DFT results

[HSE06 ΔSCF on r²SCAN+rVV10 geometries] amorphous SiO2 with 4.1 OH per nm², C atom (in C6H16HfN2; bonded to 3 H and N; one of 2 alike) of the adsorbed product of the step O-H* + O-Hf(NEtMe)3* → (O)2Hf(NEtMe)2* + HNEtMe (earlier: Hf(NEtMe)4 binds at O-H and loses NEtMe as HNEtMe), coverage 0.69 per nm² (remark: not checked against measurements; one small patch, and a learned potential made the glass; the surface is metastable, as it has a lower form; the product may have lower forms): C 1s core-electron binding energy (CEBE) relative to that of C with 3 H and one N as bonded neighbors in the free TEMAH molecule = 0.21 eV
[HSE06 ΔSCF on r²SCAN+rVV10 geometries] pristine (-111) facet of m-HfO2, C atom (bonded to 3 H and C; 1.9 Å above the adsorbate-free surface's top heavy atom; one of 2 alike) of intact adsorbed AlEt3, adsorbate coverage of 0.76 per nm² (remark: not checked against measurements): C 1s core-level shift with respect to C bound to 3 H and one C in gas-phase triethylaluminum = -0.64 eV
[HSE06 ΔSCF on r²SCAN+rVV10 geometries] amorphous Al2O3 with a surface OH density of 7.2 nm⁻², C atom (bonded to 2 H, C and N; one of 2 alike) of intact adsorbed trimethyl(pyrrolidino)silane, adsorbate coverage of 0.90 per nm² (remark: not checked against measurements; one small patch, and a learned potential made the glass; the surface is metastable, as it has a lower form; a bond of the surface opens): core-level C 1s binding-energy shift (relative to C bonded to 2 H, N and C in gaseous SiMe3(NC4H8)) = 0.14 eV
[RPBE ΔSCF on r²SCAN+rVV10 geometries] adsorbate-free Ru (0001) facet, C atom (in CO; bonded to O, and to 3 Ru of the surface; one of 2 alike) of reacted Cr(CO)6 (split into C4CrO4 (on Ru) and 2 × CO (on Ru)), adsorbate coverage of 0.99 per nm² (remark: not checked against measurements; other products may be lower): XPS chemical shift of C 1s vs. C bonded to O and Cr in the free Cr(CO)6 molecule, corrected by adding the adsorbate-free surface's work function = -3.37 eV
[RPBE ΔSCF on r²SCAN+rVV10 geometries] adsorbate-free Mo (110) facet, C atom (in C2H4; bonded to 2 H and C, and to 3 Mo of the surface) of the adsorbed product of the step Et* → CH2=CH2* + H* (earlier: Et is adsorbed alone), adsorbate coverage of 0.89 per nm² (remark: not checked against measurements; the product may have lower forms): C 1s binding energy shift with respect to C bound to 3 H and another C in gaseous C2H6 (adsorbate-free surface's work function added) = -1.87 eV